Simulation summary

We ran DFT-PBEsol on L12 Fe₃Ni (remark: doubtful) and found that its bulk modulus is 158 GPa.
When rock salt indium mononitride in Fm3̄m, cubic is calculated with GFN1-xTB (tight binding), the bulk modulus is 122 GPa. Experiment gives it a bulk modulus of 163 GPa (rock-salt, high-pressure phase, zero-pressure value, energy-dispersive XRD).
When Cd₂GeSiN₄ in Pc, monoclinic is calculated with SevenNet-0 (machine-learned potential), the bulk modulus is 155 GPa.
When vanadium iron gallium carbide (V₃Fe₃Ga₂C₂) in P4̄m2, tetragonal is calculated with MACE-MPA-0 (machine-learned potential), the bulk modulus is 196 GPa.
We ran PET-OMat-S (machine-learned potential) on gallium aluminum antimonide (GaAlSb₂) in P4̄m2, tetragonal and found that its bulk modulus is 48 GPa.
When InGa₃Te₂Se₂ in P3m1, trigonal is calculated with SevenNet-0+D3(BJ) (machine-learned potential), the bulk modulus is 25 GPa.
When ScAuSTe in Pmm2, orthorhombic is calculated with PET-OMAD-S (machine-learned potential), the bulk modulus is 48 GPa.
We ran MACE-MPA-0 (machine-learned potential) on HfZr2S6 in P-3m1 and found that its bulk modulus is 84 GPa.
We ran PBE+D4 on antifluorite dilithium selenide in Fm3̄m, cubic and found that its bulk modulus is 37 GPa.
When B₂NP in R3m, rhombohedral is calculated with DFT-PBE, the bulk modulus is 213 GPa.
When copper zinc titanium sulfide (Cu₂ZnTiS₄) in I4̄2m, tetragonal is calculated with DFT-PBEsol, the bulk modulus is 89 GPa.
We ran PET-OMAD-S (machine-learned potential) on Ge₃C in P3m1, trigonal and found that its bulk modulus is 96 GPa.
We ran PET-OMAD-S (machine-learned potential) on scandium indium aluminum nitride (ScInAl₂N₄) in P3m1, trigonal and found that its bulk modulus is 162 GPa.
We ran MACE-MPA-0+D3(BJ) (machine-learned potential) on yttrium monoaluminate (YAlO₃) in C2/m, monoclinic and found that its bulk modulus is 165 GPa. Measurements on YAlO3 (GdFeO3-type perovskite, Pnma) find a bulk modulus of 192 GPa (isothermal, from high-pressure compression).
We ran MACE-MPA-0 (machine-learned potential) on ZrCo2Sn in Fm-3m (on the lattice of TiCo2Sn) and found that its bulk modulus is 259 GPa.
We ran GFN1-xTB (tight binding) on fcc elemental ruthenium and found that its bulk modulus is 215 GPa. In experiments on Ru (hcp, P63/mmc), the bulk modulus is 320.8 GPa.